Simulation summary

Calculations on orthorhombic Li4Mn2P3 (space group Imm2, orthorhombic) with r2SCAN (remark: the magnetic order is undecided) yield a net magnetic moment of 0.0 μB/atom. With r2SCAN, we obtain for orthorhombic RbSe4SnTl (space group I222, orthorhombic) a calculated least direct gap of 1.79 eV.